- β-Cu₂HgI₄: r2SCAN+rVV10 (remark: without LO-TO splitting) ω_max(Γ) 145 cm^-1
- BiCa₂O₆Zr [R3]: DFT (r2SCAN) (remark: without LO-TO splitting) ω_max(Γ) 656 cm^-1